Within PBEsol, a single Al adatom at an A step (with a square microfacet) of Rh(111) is found to have a step-foot site energy referenced to the terrace of -1.200 eV. Within r2SCAN+rVV10, an isolated Ti adatom at the B-type step (triangular microfacet) on Cu(111) is found to have a step-foot site energy referenced to the terrace of -0.829 eV. Within RPBE, a single Au adatom at an A step (with a square microfacet) of Re(0001) is found to have a step-foot site energy referenced to the terrace of -0.488 eV. Within RPBE, a single Al adatom at an A step (with a square microfacet), with Bi in every second site of its edge, of Al(111) (remark: the adatom is metastable, as it's lower once it enters or rearranges the surface; the added element's arrangement is assumed) is found to have a step-foot site energy referenced to the terrace of -0.423 eV.